DFT results

magnesium bismuth oxide Mg4Bi2O (I4/mmm, #139) | r2SCAN meta-GGA | mean atomic volume: 20.2 Å³ per atom
intermetallic Ta5WV4 (P4/mmm, #123) | GAM | mean atomic volume: 16.2 Å³ per atom
BeSeTe2Zn2 (Cm, #8) | GGA-PBEsol | mean atomic volume: 24.1 Å³ per atom
intermetallic Ti6CuGa2 (P-62m, #189) | GGA-PBEsol | mean atomic volume: 15.7 Å³ per atom
intermetallic LiZrCoPb (P4_2/mmc, #131) | GGA-PBEsol | mean atomic volume: 16.0 Å³ per atom
Br3Cs2I3Mo (P-3m1, #164), ε_biax = +2% in the (0001) plane | PET-OMat-S (machine-learned potential) | mean atomic volume: 44.0 Å³ per atom
C7Ge5 (Cm, #8), ε_biax = -2.4% in the (001) plane | r2SCAN meta-GGA | mean atomic volume: 10.9 Å³ per atom
potassium tetrachloroplumbate(II) (C2/m, #12), ε_biax = -0.8% in the (001) plane | r2SCAN meta-GGA | mean atomic volume: 31.0 Å³ per atom